Simulation summary

crystal & symmetry & theory & result \\
\hline
Cr₃ScMg₂S₈ & R3̄m, #166 & DFT-r2SCAN & Sc 3d orbital occupancy per atom 1.6; Cr 3d orbital occupancy per atom 4.6; occupied Cr 3d band centre relative to the VBM -1.84 eV; S 3p orbital occupancy per atom 4.9; occupied S 3p band centre relative to the VBM -2.44 eV \\
ScK₃Si₂O₇ & P6₃/mmc, #194 & DFT-r2SCAN & O 2p orbital occupancy per atom 5.2; occupied O 2p band centre relative to the VBM -2.32 eV \\
C₅H₃AgO₃ & P2₁/c, #14 & r2SCAN+rVV10 & O 2p orbital occupancy per atom 4.5; occupied O 2p band centre relative to the VBM -4.86 eV \\
Au₂Ho & I4/mmm, #139 & DFT-r2SCAN & Ho 5d orbital occupancy per atom 2.3; occupied Ho 5d band center relative to the Fermi level -3.15 eV; Au 5d orbital occupancy per atom 9.6; occupied Au 5d band center relative to the Fermi level -4.92 eV \\
Y11Pt4Zn9 & Cmmm & DFT-r2SCAN & Y 4d orbital occupancy per atom 2.4; occupied Y 4d band center relative to the Fermi level -2.12 eV; Pt 5d orbital occupancy per atom 9.0; occupied Pt 5d band center relative to the Fermi level -3.71 eV; Zn 3d orbital occupancy per atom 9.9; occupied Zn 3d band center relative to the Fermi level -7.20 eV \\
In₃PdBa & I4mm, #107 & DFT-r2SCAN & Ba 5p orbital occupancy per atom 6.0; occupied Ba 5p band center relative to the Fermi level -13.64 eV; Pd 4d orbital occupancy per atom 9.4; occupied Pd 4d band center relative to the Fermi level -2.85 eV; In 5s orbital occupancy per atom 1.2; occupied In 5s band center relative to the Fermi level -5.26 eV \\
Rb₃CsSe₂ & Pmc2₁, #26 & r2SCAN+rVV10 & Cs 5p orbital occupancy per atom 5.9; occupied Cs 5p band centre relative to the VBM -8.44 eV; Rb 4p orbital occupancy per atom 6.0; occupied Rb 4p band centre relative to the VBM -10.95 eV; Se 4p orbital occupancy per atom 5.4; occupied Se 4p band centre relative to the VBM -0.38 eV \\
BiBaRbO₄ & I4mm, #107 & DFT-r2SCAN & Rb 4p orbital occupancy per atom 6.0; occupied Rb 4p band centre relative to the VBM -8.83 eV; Ba 5p orbital occupancy per atom 5.9; occupied Ba 5p band centre relative to the VBM -10.58 eV; Bi 6s orbital occupancy per atom 1.0; occupied Bi 6s band centre relative to the VBM -8.35 eV \\
C₃H₅NO₂SZn & P2₁2₁2₁, #19 & r2SCAN+rVV10 & C 2p orbital occupancy per atom 2.4; occupied C 2p band centre relative to the VBM -5.43 eV; O 2p orbital occupancy per atom 4.7; occupied O 2p band centre relative to the VBM -3.33 eV; S 3p orbital occupancy per atom 4.6; occupied S 3p band centre relative to the VBM -1.82 eV \\
InCuHf & Cmcm, #63 & DFT-r2SCAN & In 5p orbital occupancy per atom 2.5; occupied In 5p band center relative to the Fermi level -3.45 eV \\
LaCm₂N₃ & C2/m, #12 & DFT-r2SCAN & Cm 5f orbital occupancy per atom 7.1; band center ε_5f − EF of occupied Cm states -2.53 eV; N 2p orbital occupancy per atom 4.0; occupied N 2p band center relative to the Fermi level -2.33 eV \\
NpPbF₆ & Fm3̄m, #225 & r2SCAN+U & Pb 6s orbital occupancy per atom 1.9; occupied Pb 6s band centre relative to the VBM -5.03 eV; Pb 6p orbital occupancy per atom 0.6; occupied Pb 6p band centre relative to the VBM -4.47 eV; Np 6d orbital occupancy per atom 1.1; occupied Np 6d band centre relative to the VBM -4.15 eV \\
α-LiUO₆As & - & DFT-r2SCAN & As 4p orbital occupancy per atom 1.1; occupied As 4p band centre relative to the VBM -4.50 eV; O 2p orbital occupancy per atom 4.7; occupied O 2p band centre relative to the VBM -2.13 eV \\
Ag₄Mg₃Ca & P4/mmm, #123 & DFT-r2SCAN & Ag 4d orbital occupancy per atom 9.9; occupied Ag 4d band center relative to the Fermi level -5.21 eV \\
BaCuAgSb2 & I-4m2 & r2SCAN+rVV10 & Ba 5p orbital occupancy per atom 6.0; occupied Ba 5p band center relative to the Fermi level -14.22 eV; Cu 3d orbital occupancy per atom 9.8; occupied Cu 3d band center relative to the Fermi level -3.12 eV; Ag 4d orbital occupancy per atom 9.8; occupied Ag 4d band center relative to the Fermi level -5.62 eV \\
InHfSc & I4mm, #107 & DFT-r2SCAN & Sc 3d orbital occupancy per atom 1.8; occupied Sc 3d band center relative to the Fermi level -1.29 eV; Hf 5d orbital occupancy per atom 3.0; occupied Hf 5d band center relative to the Fermi level -1.48 eV; In 5s orbital occupancy per atom 1.2; occupied In 5s band center relative to the Fermi level -6.08 eV \\